formula & symmetry & case & method & remark & result & lab value \\
\hline
zinc-blende GaSb & F-43m & - & GGA-PBEsol & - & Vickers hardness H$_V$ from an empirical formula 4.576 GPa; longitudinal sound speed in the polycrystalline material 4.047 km s⁻¹; transverse acoustic velocity v$_T$ in polycrystalline form 2.334 km s⁻¹; elastic Debye temperature θ$_D$ 252.3 K & Knoop hardness 448 kgf/mm², or 4.39 GPa (single crystal), longitudinal speed of sound 4.26 km/s (298 K), transverse speed of sound 2.52 km/s, Debye temperature 265 K (bulk value) \\
cubic BaTiO3 & Pm-3m & -1.5% uniaxial strain along [111] & GGA-PBEsol & - & calculated band gap 1.75 eV & unstrained BaTiO3 (Pm-3m): band gap 3.41 eV (thermal gap from high-temperature equilibrium conductivity (above 600 C), conductivity minimum vs PO2) \\
GaBAsSb & P3m1 & - & DFT-LDA & - & cell volume per atom 19.1 Å³/atom & - \\
Sn2PtTe3S2Se & P3m1 & - & DFT-LDA & doubtful: it includes the strain energy of another functional's geometry & enthalpy of formation -0.26 eV atom⁻¹ & - \\
NbWS$_3$Se & - & ultrathin sheet & r2SCAN meta-GGA & - & calculated band gap 0.00 eV & - \\
Y$_2$Mg$_3$As$_4$ & P$\bar{4}$3m & -0.75% biaxial strain in the (001) plane & mBJ & - & calculated band gap 1.80 eV & - \\
FeAs2 & Pnnm & - & r2SCAN meta-GGA & - & CBM effective mass 1.40 m0 & - \\
NbBiCl & P3m1 & - & rev-vdW-DF2 & - & unit-cell edge length a 3.254 Å; c 7.661 Å; volumetric mass density 7.972 g/cc; average nearest-neighbour interatomic distance 2.708 Å & - \\
Sn4SSe3 & Pm & - & rev-vdW-DF2 & - & cell volume per atom 26.7 Å³/atom & - \\
LiBaP & P-62m & +2.4% biaxial strain in the (0001) plane & MACE-MPA-0 (machine-learned potential) & - & cell volume per atom 26.4 Å³/atom & - \\
Al$_2$InSb$_3$ & P1 & +4.5% uniaxial strain along [001], other dimensions held & r2SCAN meta-GGA & - & CBM effective mass 0.06 m0 & - \\
GaAlO3 & R3m & - & GGA-PBE & without LO-TO splitting & highest optical phonon frequency at Γ 737 cm-1 & - \\